First-principles data

Au2PtIrBa6 [No. 146] | r2SCAN | shear elastic modulus: 9.6 GPa | E-modulus: 25.6 GPa | Poisson's ratio: 0.34 | ρ_calc: 6.56 g cm⁻³ | bulk modulus (K): 26.4 GPa | universal elastic anisotropy (AU): 0.27
SrTeF6 [No. 12] | r2SCAN | average electron effective mass: 2.90 m₀
Sc3Zr3IrTe2 [P-62m] | r2SCAN | volume: 22.1 Å3/atom
AuPdY2 [No. 123] | r2SCAN | average volume of yttrium atoms by Bader partitioning: 15.6 Å^3 | average volume of palladium atoms by Bader partitioning: 27.9 Å^3 | average volume of gold atoms by Bader partitioning: 29.9 Å^3